Computed values

| Crystal | System | Functional | Remark | Free-surface segregation energy from an interstitial site in bulk Ir (negative if bound), solute left where the cleavage finds it [eV] |
|---|---|---|---|---|
| B in the symmetric tilt Σ3(111)/[1-10] GB of fcc Ir | one solute atom per 0.77 nm² | r²SCAN | not checked against measurements | -0.51 |